crystal & symmetry & case & functional & remark & result \\
\hline
ordered Hf0.5Zr0.5O2 & P4/mmm, tetragonal & - & PBE & doubtful & reciprocal of the direction-averaged inverse hole effective mass 0.718 m0 \\
NaI & Fm-3m & - & PBE & - & reciprocal of the direction-averaged inverse hole effective mass 0.817 m0 \\
β-BiI & - & +3.6% biaxial strain in the (100) plane, other dimensions held & r2SCAN+D3(BJ) & doubtful & reciprocal of the direction-averaged inverse hole effective mass 0.467 m0 \\
ZrSn3Se8 & P-3m1 & - & rVV10 & doubtful: the gap is so narrow that the bands may be inverted & reciprocal of the direction-averaged inverse hole effective mass 0.453 m0 \\
ScIn4GaN6 & C2/m, monoclinic & -1.6% biaxial strain in the (001) plane & PBEsol & doubtful & reciprocal of the direction-averaged inverse hole effective mass 0.499 m0 \\
ordered Ge1.5Si1.5N4 & P-6, hexagonal & +3% uniaxial strain along [0001] & PBEsol & - & reciprocal of the direction-averaged inverse hole effective mass 1.191 m0; uniaxial stress (+ tensile, − compressive) 11.93 GPa \\
YNbO4 & P-4m2 & at 8 GPa & PBE & doubtful & reciprocal of the direction-averaged inverse hole effective mass 1.374 m0 \\
CuAlSiO4 & I212121, orthorhombic & at 3 GPa & rev-vdW-DF2 & doubtful & reciprocal of the direction-averaged inverse hole effective mass 5.140 m0 \\